Simulation summary

rubidium lithium beryllium fluoride RbLi2Be2F7 (P21/c, no. 14)
functional: r2SCAN
formation enthalpy: -3.4 eV atom⁻¹

Ba4Ga2Al3 intermetallic (C2/m, no. 12)
functional: r2SCAN
formation enthalpy: -0.3 eV atom⁻¹

barium lanthanum nickel antimonide BaLaNi2Sb2 (P-3m1, no. 164)
functional: r2SCAN+rVV10
formation enthalpy: -0.9 eV atom⁻¹

La3Co4Sn4 intermetallic (C2/m, no. 12)
functional: r2SCAN
formation enthalpy: -0.4 eV atom⁻¹

Tm2SiI2 (R-3m, no. 166)
functional: r2SCAN+rVV10
formation enthalpy: -1.3 eV atom⁻¹

Ca2AuGa7 intermetallic (P4mm, no. 99)
functional: r2SCAN
formation enthalpy: -0.5 eV atom⁻¹

Ti5VIr4 intermetallic (Pmma, no. 51)
functional: r2SCAN
formation enthalpy: -0.8 eV atom⁻¹

cesium potassium magnesium iodide Cs3KMg2I8 (P-3m1, no. 164)
functional: r2SCAN+rVV10
formation enthalpy: -1.5 eV atom⁻¹

YCrRh4Ga2 intermetallic (P4/mmm, no. 123)
functional: r2SCAN
formation enthalpy: -0.7 eV atom⁻¹

La3PtAg intermetallic (P-1, no. 2)
functional: r2SCAN
formation enthalpy: -0.6 eV atom⁻¹

sodium thallium manganese iodide NaTlMnI6 (P312, no. 149)
functional: r2SCAN+U+rVV10
formation enthalpy: -0.7 eV atom⁻¹

lead tin chloride PbSnCl6 (R-3, no. 148)
functional: r2SCAN+rVV10
formation enthalpy: -1.3 eV atom⁻¹

Pd3PtSe4 (P42/m)
functional: r2SCAN
formation enthalpy: -0.4 eV atom⁻¹

francium rubidium hydride FrRb2H3 (P-3m1, no. 164)
functional: r2SCAN+rVV10
formation enthalpy: -0.3 eV atom⁻¹

lanthanum rhodium germanide La3RhGe2 (Pnma, no. 62)
functional: r2SCAN
formation enthalpy: -1.0 eV atom⁻¹

barium terbium neptunium oxide BaTbNpO6 (P-31c, no. 163)
functional: r2SCAN
formation enthalpy: -3.2 eV atom⁻¹

CaY5In6 intermetallic (Immm, no. 71)
functional: r2SCAN
formation enthalpy: -0.6 eV atom⁻¹

C15H9F5N2O2SSe (P-1, no. 2)
functional: r2SCAN+rVV10
formation enthalpy: -0.3 eV atom⁻¹

C6H4Ag2N4 (P21/c, no. 14)
functional: r2SCAN+rVV10
formation enthalpy: 0.2 eV atom⁻¹

cesium bismuth manganese bromide CsBiMn2Br8 (R32, no. 155)
functional: r2SCAN+U+rVV10
formation enthalpy: -1.2 eV atom⁻¹

RbTiSeS2 (P-1, no. 2)
functional: r2SCAN+rVV10
formation enthalpy: -1.4 eV atom⁻¹

La4MgAl2 intermetallic (R-3m, no. 166)
functional: r2SCAN
formation enthalpy: -0.2 eV atom⁻¹

C26H28CdN4O8 (P-1, no. 2)
functional: r2SCAN+rVV10
formation enthalpy: -0.3 eV atom⁻¹

ordered Ta0.1Nb0.9 (P4/mmm, no. 123)
functional: r2SCAN
formation enthalpy: 0.0 eV atom⁻¹